DFT results

SiTaZr (No. 189), lattice fixed to that of ZrMoSi by GGA-PBEsol => density of states within about 0.2 eV of the Fermi level 0.942 states/eV per atom
GaYZn (No. 186), at p = 8 GPa by HSE => density of states within about 0.2 eV of the Fermi level 0.102 states/eV per atom